DFT results

Formula & Symmetry & Case & Method & Remark & Result & measured \\
\hline
ordered Hf2In0.5Ga0.5 & #65 & uniaxial [010] strain of -1.2% & rSCAN & - & electronic density of states near the Fermi level (within about 0.2 eV) 0.375 states/eV per atom & - \\
pyrochlore Y2V2O7 & - & at 1.5 GPa & HSE06 & - & highest spin magnetic moment among all atomic sites 0.998 μ_B & - \\
Cd5SnSe4Te2 & Pmm2 & - & r2SCAN & - & electronic density of states near the Fermi level (within about 0.4 eV) 0.228 states/eV per atom & - \\
Pt5Cu & #123 & - & vdW-DF2 & doubtful: it includes the strain energy of another functional's geometry & energy relative to the Cmmm phase 38.64 meV atom⁻¹ & - \\
HfMoZr4N6 & Pm & +2.4% uniaxial strain along [001] & r²SCAN+rVV10 & - & electronic density of states near the Fermi level (within about 0.4 eV) 0.314 states/eV per atom; energy difference ΔE with respect to the unstrained lattice 6.584 meV atom⁻¹; stress along the uniaxial loading direction (positive for tension) 7.656 GPa & - \\
NaAc2FeSe6 & #225 & - & PBEsol & - & ΔEf -1.02 eV atom⁻¹ & - \\
FeNi3B4 & #25 & - & r2SCAN & - & electronic density of states near the Fermi level (within about 0.2 eV) 0.272 states/eV per atom; DOS spin polarization near EF -1.71 %; highest spin magnetic moment among all atomic sites 1.621 μ_B & - \\
1T-WSe2 & - & - & rev-vdW-DF2 & - & ΔEf -0.30 eV atom⁻¹ & WSe2 (P63/mmc): formation enthalpy = -190.2 kJ/mol (298.15 K, third-law evaluation of vapour pressures at 1173-1423 K, uncertainty 10 kJ/mol, Knudsen effusion) \\
ScCrIr6 & #123 & in the TiCrIr6 lattice & r2SCAN & - & electronic density of states near the Fermi level (within about 0.2 eV) 0.593 states/eV per atom & - \\
Ta4Zr & #87 & - & LDA & - & electronic density of states near the Fermi level (within about 0.2 eV) 1.454 states/eV per atom & - \\
Al6PSb5 & #47 & - & PBEsol & - & electronic density of states near the Fermi level (within about 0.4 eV) 0.482 states/eV per atom & - \\
ordered Ge0.125Si0.875 & #8 & (010) biaxial strain, ε = +0.8% & GFN1-xTB (tight binding) & - & hole effective mass (harmonic mean over directions) 0.286 m₀; energy difference ΔE with respect to the unstrained lattice 1.444 meV atom⁻¹; average in-plane normal stress (+ tensile, − compressive) 1.291 GPa & - \\
Rb2HgF6 & #225 & - & PET-MAD-S 1.6 (machine-learned potential) & - & mean atomic volume 18.1 Å³/atom & - \\
Ti4CoNiAl5 & #6 & (010) biaxial strain, ε = -3% & HISS & - & electronic density of states near the Fermi level (within about 0.4 eV) 0.323 states/eV per atom; energy difference ΔE with respect to the unstrained lattice 25.82 meV atom⁻¹; average in-plane normal stress (+ tensile, − compressive) -9.542 GPa & - \\
Mn3FePd4 & #123 & - & rVV10 & not the ground state & bulk modulus B0 139 GPa & - \\
Na6H2ClF3 & #8 & - & SevenNet-0 (machine-learned potential) & - & mean atomic volume 15.2 Å³/atom & - \\
FeZrPb & #46 & - & r2SCAN & - & electronic density of states near the Fermi level (within about 0.2 eV) 0.716 states/eV per atom & - \\
Pt2NiZn & Pmmm & spins ferromagnetic & r2SCAN & - & theoretical energy gap 0.00 eV & - \\
β-Li3TaO4 & C2/c & -3% uniaxial strain along [100] & PBEsol & doubtful & hole effective mass (harmonic mean over directions) 1.827 m₀ & - \\
Pb3Si4C2Ge5 & #160 & in the Sn3Si4C2Ge5 lattice & LDA & - & electronic density of states near the Fermi level (within about 0.4 eV) 0.197 states/eV per atom & - \\
Nb2InO6 & #12 & at 4 GPa & PBEsol & - & electronic density of states near the Fermi level (within about 0.2 eV) 0.399 states/eV per atom & - \\
Ta2Pt9Ni & #123 & - & PBEsol & - & polycrystalline shear wave velocity 2.314 km s⁻¹; θD from elastic constants 313.5 K & - \\
VTiAs2 & #26 & - & r2SCAN & - & theoretical energy gap 0.00 eV & - \\
V6SnPb & #200 & - & HSE06 & doubtful: the cells may be in different spin or electronic states, so their differences needn't come from the stated change & electronic density of states near the Fermi level (within about 0.2 eV) 0.743 states/eV per atom & - \\